DFT results

PET-MAD-S 1.6 (machine-learned potential) gives Vac_{C}⁰ (site 1 of 5) in Al4HfZrC5 (R3m) (pure-element reservoirs, 33-atom supercell) an E_f of 1.19 eV. DFT-LDA gives Vac_{Ge}⁰ (site 2 of 5) in SnGe5Si2 (R3m) (pure-element reservoirs, 32-atom supercell) (remark: doubtful: it includes the strain energy of another functional's geometry) an E_f of 2.90 eV. DFT (PBEsol) gives a neutral Ga vacancy (site 1 of 3) in InGa5As6 (Pmm2) (24-atom cell, from the pure elements) an E_f of 3.23 eV. DFT (PBE) predicts that H_{i}⁰ in Si3CO8 (C2) (pure-element reservoirs, 24-atom supercell) (remark: doubtful: it includes the strain energy of another functional's geometry) has an E_f of 1.42 eV. PBE+D3(BJ) predicts that a neutral Ta interstitial in WTaS3Se (P3m1) (24-atom cell, from the pure elements) has an E_f of -0.79 eV. DFT (PBE) predicts that a neutral C vacancy (4-fold site) in Al6C3N2 (R-3m) (33-atom cell, from the pure elements) has an E_f of 2.22 eV. revPBE+D3(BJ) gives P_{As}⁰ (site 1 of 4) in Ga4AlPAs4 (Cm) (pure-element reservoirs, 30-atom supercell) (remark: doubtful: it includes the strain energy of another functional's geometry) an E_f of -0.26 eV. r2SCAN meta-GGA gives a neutral In-on-Ga antisite (site 2 of 2) in In2GaP3 (P3m1) (36-atom cell, from the pure elements) an E_f of 0.07 eV. PET-OMAD-S+D3(BJ) (machine-learned potential) gives Se_{Mo}⁰ in WMoSe4 (P-3m1) (pure-element reservoirs, 36-atom supercell) an E_f of 4.55 eV. PET-OMAD-S (machine-learned potential) predicts that Vac_{Cu}⁰ in YCu4Al8 (Immm) (pure-element reservoirs, 26-atom supercell) has an E_f of 1.02 eV. BLYP predicts that Vac_{In}⁰ (site 4 of 4) in In4PAs3 (R3m) (pure-element reservoirs, 32-atom supercell) (remark: doubtful: it includes the strain energy of another functional's geometry) has an E_f of 2.32 eV. DFT-LDA predicts that Mo_{Te}⁰ (site 2 of 4) in WMo3Te8 (Pmm2) (pure-element reservoirs, 24-atom supercell) (remark: doubtful: it includes the strain energy of another functional's geometry) has an E_f of 4.49 eV. PBE+D3(BJ) gives Vac_{O}⁰ (site 2 of 2) in Ga3AlO6 (R3) (pure-element reservoirs, 40-atom supercell) (remark: doubtful: it includes the strain energy of another functional's geometry) an E_f of 4.68 eV. DFT (PBE) gives Si_{i}⁰ in beta-silicon nitride (P63/m) (Si-rich case, periodic cell with 28 atoms) an E_f of 6.31 eV. DFT (PBE) predicts that a neutral Ge-on-Si antisite in SiGe (Imm2) (under -1.2% of biaxial strain in the (110) plane, 32-atom cell, Si-rich) has an E_f of -0.09 eV. PET-MAD-S 1.6 (machine-learned potential) gives Re_{Mo}⁰ in MoReS4 (Pmma) (pure-element reservoirs, 24-atom supercell) (remark: doubtful: it includes the strain energy of another functional's geometry) an E_f of 1.79 eV.